Compound	Symmetry	Case	Theory	Remark	Surface formation energy [J/m^2]	experimental value
Al3As2Sb	P3m1	(11-20) surface, 8.3 Å film	r2SCAN+rVV10	doubtful: it includes the strain energy of another functional's geometry	0.8	-
orthorhombic AgK₂S₄Ta	#70	(010) surface plane, 16.9 Å film	DFT-LDA	doubtful: it includes the strain energy of another functional's geometry	0.3	-
C54 TiSi2	Fddd	(001) surface, 4.3 Å film	MACE-MPA-0 (machine-learned potential)	-	1.7	-
monoclinic Be₄Mg₂NP₃	#8	(010) surface plane, 7.0 Å film	MACE-MPA-0+D3(BJ) (machine-learned potential)	-	1.1	-
rhombohedral AgInTe₂	#160	(11-20) surface plane, 7.0 Å film	PET-OMat-S (machine-learned potential)	-	0.2	-
hexagonal BaSi₂	#191	(11-20) surface plane, 8.2 Å film	PBE+D3(BJ)	doubtful: it includes the strain energy of another functional's geometry	0.6	-
SnS2	Fd-3m	(001) surface, 5.2 Å film	r2SCAN meta-GGA	-	0.4	-
delafossite CuInO₂	#166	(10-10) surface plane, 5.7 Å film	PET-OMAD-S (machine-learned potential)	-	1.3	-
trigonal ordered Mg₀.₅Cd₀.₅S	#156	(11-20) surface plane, 6.1 Å film	PET-OMat-S (machine-learned potential)	-	0.4	-
orthorhombic Ge₂PdPt	#26	(010) surface plane, 18.4 Å film	optB88-vdW	doubtful: it includes the strain energy of another functional's geometry	1.7	-
fcc Ni	-	(001) surface plane, 3.5 Å film	ADP (force field)	-	2.1	Ni (Fm-3m): mean surface energy = 2.28 J/m² (solid-vapor surface)
monoclinic GeNiPdSi	#4	(001) surface plane, 5.6 Å film	r2SCAN meta-GGA	-	0.9	-
hexagonal BCLi	#194	(11-20) surface plane, 6.9 Å film	DFT (PBE)	-	2.8	-
rhombohedral ordered Ga₀.₅Al₀.₅P₀.₅Sb₀.₅	#160	(11-20) surface plane, 6.2 Å film	DFT (PBE)	-	0.6	-
trigonal Mo₂Nb	#164	(10-10) surface plane, 11.6 Å film	DFT (PBEsol)	-	3.2	-
CuGaSSe	Cc	(010) surface, 7.8 Å film	PET-OMAD-S (machine-learned potential)	-	0.4	-